DFT results

## OH-terminated SiO2(101) (α-cristobalite, single silanols, 4.9 OH nm⁻²), etch step (*O)SiF3 + HF(g) + MeOH(g) → *OH + CH3OH(g) + SiF4(g) (HF breaking the last Si-O back bond, with MeOH as the proton's relay; once the site has reacted with 2 HF), A_cell = 1.63 nm²
r2SCAN+rVV10 results
product O-H bond length (new bond): 0.96 angstrom